1. GaMn (P2₁3), (001)-oriented surface, 4.7-Å-thick slab: GGA-PBEsol work function 4.58 eV
2. ordered TaAs₀.₅P₀.₅ (Imm2), (010)-oriented surface, 5.1-Å-thick slab: GGA-PBE work function 4.52 eV
3. HgZnF4, (100) film, about 10 Å thick ({110} on the underlying tetragonal axes), with Br for the outermost F: AM05 work function 5.78 eV
4. K (Im-3m), (111)-oriented surface, 7.6-Å-thick slab: r²SCAN work function 2.11 eV; vs measured: K (Im-3m): work function 2.2 eV (approximate value, photoelectric)
5. Ru₃Mo (P6₃/mmc), (0001)-oriented surface, 6.4-Å-thick slab: LDA work function 5.20 eV
6. alpha-Co (P6₃/mmc), (0001)-oriented surface, 5.9-Å-thick slab: GGA-PBEsol work function 5.13 eV; vs measured: work function 5.2 eV (single crystal, (0001) face, angle-resolved photoemission)
7. Pd3Fe (Pmmn), (100) surface, 8.9 Å film: GGA-PBE work function 4.94 eV
8. NiCoGeSi (P2₁), (001)-oriented surface, 4.6-Å-thick slab: LDA work function 4.69 eV
9. Mo₃W₂Ta₂ (C2/m), (110)-oriented surface, 4.4-Å-thick slab: GGA-PBEsol work function 4.49 eV
10. BiAlNi₂ (Pmn2₁), (100)-oriented surface, 3.9-Å-thick slab: LDA work function 4.44 eV
11. HfSSe, Bi_Hf center in a sheet, 25% Bi substitution: GGA-PBE (remark: doubtful) work function 5.85 eV
12. GeSb2Se2Te2, neutral Ge-on-Sb antisite (next to 6 Te) in a sheet, 28-atom cell: HSE06 (remark: doubtful) work function 6.03 eV
13. B32 AlLi, (110)-oriented surface, 11.2-Å-thick slab: GGA-PBEsol work function 4.08 eV
14. NiPdGe₂ (Pmn2₁), (100)-oriented surface, 7.1-Å-thick slab: GGA-PBEsol work function 4.58 eV
15. NbSeTe (P6₃mc), sheet, 1L: PBE+D3(BJ) (remark: doubtful) work function 5.23 eV
16. MoWSi4 (Cmmm), (100) surface, 4.5 Å film: GGA-PBEsol work function 4.32 eV
17. MoTaSeS₃, sheet: r²SCAN (remark: doubtful) work function 6.05 eV
18. Ta2NbSi6 (C222), (001) surface, 13.2 Å film: r²SCAN work function 4.22 eV
19. PtTiSi (Pnma), (001)-oriented surface, 18.3-Å-thick slab: HSE06 work function 4.35 eV
20. AlRhTh (P-62m), (10-10)-oriented surface, 12.3-Å-thick slab: GGA-PBEsol work function 2.99 eV
21. VO₂, (100) film, ~9 Å thick, outermost O replaced by S: r²SCAN work function 6.11 eV
22. Ni₂SrAs₂ (I4/mmm), (101)-oriented surface, 11.6-Å-thick slab: GGA-PBE work function 4.39 eV
23. MoPBr (P6₃mc), sheet, 3-layer slab: HSE03 (remark: doubtful: the step to a band edge, which was taken from another method's bands, may not hold here) work function 6.16 eV
24. ordered Sn₀.₅Ge₀.₅ (R-3m), (0001)-oriented surface, 14.4 Å slab, dangling bonds saturated with H: GGA-PBEsol work function 4.55 eV
25. FeSbAs (Pmn2₁), (100)-oriented surface, 7.5-Å-thick slab: GGA-PBEsol (remark: doubtful) work function 4.46 eV
26. NiPdGe (P4/nmm), (100)-oriented surface, 5.4-Å-thick slab: GGA-PBEsol work function 4.69 eV
27. NbTiO₄ (Cmmm), (010)-oriented surface, 6.8-Å-thick slab: GGA-PBE work function 4.18 eV
28. AuLa (Cmcm), (010)-oriented surface, 22.7-Å-thick slab: GGA-PBE work function 1.86 eV
29. ordered W₀.₇₅Mo₀.₂₅Si₂ (Cmmm), (010)-oriented surface, 11.8-Å-thick slab: PW91 work function 4.52 eV
30. α-Ga, (010)-oriented surface, 11.5-Å-thick slab: LDA work function 4.60 eV; vs measured: Ga (Cmce): work function 4.32 eV (polycrystal, photoelectric effect)
31. zinc blende FeN, (110)-oriented surface, 10.3-Å-thick slab: r²SCAN (remark: doubtful) work function 4.89 eV
32. AlNiRuTi (P4mm), (110)-oriented surface, 4.3-Å-thick slab: r²SCAN work function 4.60 eV